Calculations on Cd₂ZnSeSTe (space group #31) (superlattice with a 2 + 2 repeat) with DFT-PBEsol yield a mean electron effective mass of 0.06 m_e. Calculations on SnSi₂ (space group #141) with PET-OMat-S (machine-learned potential) yield a formation energy of 0.15 eV/atom. With MACE-MPA-0 (machine-learned potential), we obtain for NaLiSb₂Se₄ (space group #25) (superlattice with a 1 + 1 repeat) a formation energy of -0.63 eV/atom. Calculations on rhombohedral perovskite BiAlO₃ with SevenNet-0 (machine-learned potential) yield a volume of 11.3 Å³/atom. With PBE+D3(BJ), we obtain for HfTiSe₂Te₂ (space group #156) a volume of 24.7 Å³/atom. With DFT (LDA), we obtain for Ir2Pd3 (space group Immm) a density of states within about 0.4 eV of the Fermi level of 1.361 states/eV per atom. With DFT-PBEsol, we obtain for NiPdAgSn (space group #129) (superlattice with a 1 + 1 repeat) a density of states within about 0.4 eV of the Fermi level of 0.478 states/eV per atom. With DFT-PBE, we obtain for a sheet of HfSe₂ (two monolayers in the same orientation, selenium above hafnium) a calculated smallest direct gap of 1.427 eV.